Formula & Symmetry & Method & Remark & Bulk modulus B$_{0}$ [GPa] \\
\hline
CsScCdF6 & P312 & PBEsol & - & 27 \\
Ga2Al2As3P & Cmm2 & r2SCAN & - & 78 \\
Zr2AuC & P63/mmc & PET-OMAD-S (machine-learned potential) & - & 136 \\
Mg$_{2}$Ge$_{2}$AsP$_{3}$ & C2 & PBEsol & - & 65 \\
LiSr$_{2}$AgP$_{2}$ & P$\bar{6}$m2 & PBEsol & - & 56 \\
Si$_{3}$CO$_{8}$ & C2 & PBEsol & - & 32 \\
Mg2GaGe & Amm2 & PBEsol & - & 56 \\
CsLiO$_{2}$Cl & Cm & HSE06 & - & 16 \\
Al3NbO7 & Cmcm & SevenNet-l3i5 (machine-learned potential) & - & 90 \\
Cd$_{5}$ZnS$_{4}$Se$_{2}$ & P3m1 & PBEsol & - & 59 \\
Sc$_{2}$Ag$_{2}$C & R$\bar{3}$m & PBEsol & - & 96 \\
LaAgAl$_{6}$ & P4/mmm & PBEsol & - & 79 \\
Ba3Sc2ZrO9 & P-3m1 & HSE06 & - & 137 \\
Cd$_{2}$BeZnS$_{3}$Se & Pm & PBEsol & - & 68 \\
LiCuTe & F-43m & PET-OMat-S (machine-learned potential) & - & 47 \\
Ca$_{2}$Os$_{2}$Ge$_{2}$C & C2/m & PET-OMat-S (machine-learned potential) & - & 91 \\
HfTaSe$_{2}$Te$_{2}$ & P2/m & rev-vdW-DF2 & - & 33 \\
MgLu$_{3}$N & Pm$\bar{3}$m & r2SCAN & - & 87 \\
FrK$_{2}$TaO$_{4}$ & I$\bar{4}$2m & HISS & - & 32 \\
Cd$_{3}$Y$_{6}$Al$_{2}$In & Immm & PBEsol & - & 66 \\
MoRu$_{3}$Al$_{2}$ & P4/mmm & HSE06 & - & 246 \\
MoSi2-type Au$_{2}$Al & - & PBEsol & - & 155 \\
NbAu$_{5}$ & Cmmm & MACE-MPA-0 (machine-learned potential) & doubtful: it relaxed to a cell whose proportions differ from the given one's by over 8% & 144 \\
VNb$_{2}$Rh$_{3}$ & P4/mmm & PBEsol & - & 247 \\
Ta$_{2}$MoNi & P4/mmm & HSE06 & - & 229 \\
KLu2FeO6 & R-3 & CHGNet 0.3.0+D3(BJ) (machine-learned potential) & - & 77 \\
ZnTiN2 & I-42d & PET-OMat-S (machine-learned potential) & - & 152 \\
LaNiZnAl & R3m & PBEsol & - & 78 \\
Mg4SiGe & R-3m & r2SCAN & - & 58 \\
KRb3Tl4S4 & P3m1, trigonal & PBEsol & - & 17 \\
LaAuAl$_{5}$ & P4/mmm & PBEsol & - & 81 \\
LiCaZrAu & F-43m & PET-MAD-S 1.6 (machine-learned potential) & - & 65 \\